Crystal	Symmetry	Case	Theory	Remark	Result
elementary step CH3CH2I* → CH2CH2I* + H* on EtCp-covered Mo(110) (2.3 EtCp nm⁻²)	-	lateral cell area: 1.75 nm²	r²SCAN+rVV10//rev-vdW-DF2	the same calculation in rev-vdW-DF2 missed its lab check on clean surfaces' barriers; the path may rise further; only an estimate, as no saddle converged; a reactant or product has no intact minimum; further bonds break past the saddle	activation energy from the adsorbed reactant 0.32 eV
aluminum arsenide	-	C_{As}-V_{As} pair, q = 0, point group Cs	DFT-r2SCAN	the defect has a further local mode, which wasn't calculated	mean C–Al distance over 3 neighbors of the defect C atom in a 64-site cell with one k-point 2.010 Å; net spin magnetic moment 0 Bohr magnetons
beryllium telluride	No. 216	tensile loading in the [100] direction, uniaxial stress state	DFT-r2SCAN	past the first instability in r2SCAN	[010] lateral strain at a longitudinal tensile strain of 30% -3.6 %; [010] lateral strain at a longitudinal tensile strain of 32.5% -3.6 %; [010] lateral strain at a longitudinal tensile strain of 35% -3.5 %; [010] lateral strain at a longitudinal tensile strain of 37.5% -3.5 %; [010] lateral strain at a longitudinal tensile strain of 40% -3.3 %; [010] lateral strain at a longitudinal tensile strain of 42.5% -3.2 %
aluminum nitride	-	Se_{N} center, net charge -1 e	PBEsol (partly with r²SCAN force constants) + T-matrix	not checked against measurements; the defect's scattering is probably a little low; a charged defect's resonance can depend on the cell's size	first (lowest) phonon-scattering resonance frequency, from phase shifts, whether sharp or broad 4.0 THz
a-GaZnO (Ga:Zn = 2:1)	-	O atom (bonded to 3 Ga and 1 Zn; 2.62 Å from the defect) (the higher in coupling of 2 such) at an O vacancy holding two H (charge 0; as two H on metals; the missing O was bonded to 2 Ga and 1 Zn; nearest metals Ga at 1.7 Å, Ga at 1.9 Å, Zn at 2.0 Å, Zn at 3.0 Å and Ga at 3.1 Å)	DFT-r2SCAN	such values missed their lab check; a learned potential made the glass	¹⁷O QCC (C_Q) 3.39 MHz; ηQ 0.41
bare Si(111), with adatoms and rest atoms (2×2)	-	O atom (bonded to C, and to Si of the surface) of intact adsorbed acetic acid, coverage 0.65 per nm²	PBEsol ΔSCF on r²SCAN+rVV10 geometries	not checked against measurements; the real surface's full reconstruction is left out; at best metastable, as a reacted form is lower; a bond of the surface opens	O 1s XPS chemical shift referenced to the O atom bonded to C in the free AcOH molecule -2.00 eV
antiferrodistortive strontium titanate	-	V_{Ti} center, μ_tot(q = -1) = 1 μB, μ_tot(q = -2) = 0 μB, q = -1 in a metastable atomic configuration	HISS	one charge is never the lowest (negative U); depends on the cell's size; may include a distortion of the host itself	mass-weighted atomic displacement between the relaxed -1 and -2 charge states 3.34 amu^½ Å; max. atomic displacement, -1/-2 0.23 Å
β-Si3N4(0001) functionalized with NH2 at 6.0/nm² and NH at 6.0/nm²	-	band of the Si-N stretch of NH2 bonded to Si (mixed with the rock of NH2 bonded to Si; one mode per cell) at the reacting site after the step N-MoCl4* + NH3 → N-MoCl3(NH2)* + HCl (earlier: MoCl5 binds at N-H and loses Cl as HCl; one surface proton had also moved), A_cell = 1.5 nm²	rev-vdW-DF2	the product may have lower forms	d_avg of the bonds involved in the stretching mode 1.713 Å
amorphous In-Ga-Zn-O (In:Ga:Zn = 2:1:1)	-	O atom (neighbours Zn at 1.98 Å (which has 4 O), In at 2.11 Å (6 O), In at 2.18 Å (6 O), In at 2.19 Å (5 O); 2.28 Å from the defect) at an O vacancy (charge +2; the missing O was bonded to 3 In and 1 Zn; nearest metals In at 2.2 Å, In at 2.4 Å, In at 2.4 Å, Zn at 2.9 Å and Ga at 3.5 Å)	r²SCAN with half a core hole	such values missed their lab check; a learned potential made the glass; includes a lasting rearrangement of the glass	O K-edge XAS onset shift vs. the same atom in the defect-free structure 0.05 eV; O K-edge XAS centroid shift vs. the same atom in the defect-free structure -0.14 eV
polar orthorhombic ZrO2 (space group Pca2_1) with 6.25% of the cations replaced by Al and 6.25% by Ta	-	(001) film, 0% biaxial strain, Zr28Al2Ta2O64 SQS cell, homogeneous polarization switching via the tetragonal phase	HSE06 on r²SCAN+rVV10 geometries	-	computed VBM–CBM gap (at the transition state) 5.47 eV
rutile tin dioxide	No. 136	Mo_{Sn} center, charge +1, spin 1/2, about D2h symmetry, nucleus: O with 3 Sn at 2.05 to 2.08 Å, 3.8 Å from the atom with the most spin, mean of 4 alike	PBEsol on HSE06 geometries	-	isotropic hyperfine parameter a for ¹⁷O -19.5 MHz; axial component of the ¹⁷O hyperfine tensor, (A∥ − A_iso)/2 -1.05 MHz; ¹⁷O quadrupole coupling constant 6.63 MHz; N↑ − N↓ in the atom's Voronoi cell 0.009 electrons
cubic yttrium oxide	-	Bi_{Y} center, charge +2, on the Y site with 6 O at 2.28 Å, atom: Y with 6 O at 2.21 to 2.42 Å, 3.6 Å from the defect	DFT-r2SCAN	-	ground-state partial charge on yttrium from Bader analysis 2.20 e; change in Y Bader charge relative to the perfect crystal 0.00 e